First-principles data

HfZrO4 (No. 7), (v_O–Ga_Hf) defect complex, on the O site with 2 Hf + 1 Zr neighbours at a mean 2.11 Å, net spin 1 μB at charge 0 and 0 μB at charge -1 by DD-r2SCAN (remark: one charge is never the lowest (negative U)) => total mass-weighted distortion ΔQ (0/-1) 7.16 amu^½ Å, largest single-atom relaxation between charge states 0 and -1 0.81 Å